Simulation summary

formula & case & functional & remark & Voronoi spin population of the atom [electrons] & spin-up minus spin-down s occupation in the atom's PAW sphere [electrons] & integrated p spin density inside the atomic PAW sphere [electrons] & integrated d spin density inside the atomic PAW sphere [electrons] \\
\hline
GaP & Mg_Ga-H_i, charge -1, spin 1/2, about Cs symmetry, nucleus: Ga with 4 P at 2.37 to 2.49 Å, with the most spin & HSE & this charge is never the stable one & 0.220 & 0.097 & 0.115 & 0.002 \\